Compound; Symmetry; Theory; Result
BaBiSbO₄; C2/m; MACE-MPA-0+D3(BJ) (machine-learned potential); bulk modulus B 25 GPa
Fe₃Ga₂SiGe₃; Cmcm; GGA-PBEsol; enthalpy of formation -0.23 eV/atom